DFT results

Al$_{12}$Pd$_7$Ba$_2$ (space group #174) | r²SCAN | DOS at E$_F$: 0.44 per eV per atom
Pt$_5$IrLa$_6$ (space group #12) | r²SCAN | DOS at E$_F$: 0.47 per eV per atom
Mg6Pd2Sn (space group Immm) | r²SCAN | DOS at E$_F$: 0.37 per eV per atom
Mg$_5$Y$_2$Ca (space group #139) | r²SCAN | DOS at E$_F$: 0.68 per eV per atom
Pt$_3$Co (space group #65) | r²SCAN | DOS at E$_F$: 0.66 per eV per atom
Ga$_3$AuMg$_2$ (space group #25) | r²SCAN | DOS at E$_F$: 0.27 per eV per atom
La2Ir4GaSn3 (space group P-4m2) | r²SCAN | DOS at E$_F$: 0.64 per eV per atom
Cs3Ga2S4 (space group C2/c) | r2SCAN+rVV10 | DOS at E$_F$: 0.18 per eV per atom